DFT results

## oxygen vacancy in low-density amorphous InGaZnO4 (5.24 g/cm³), 168-atom model no. 3
DD-PBE0 results
remark: a learned potential made the glass; not checked against measurements; corrected for the glass's own relaxation
+2/0 transition level depth below the conduction band edge, from the global-minimum site of each charge state: 0.42 eV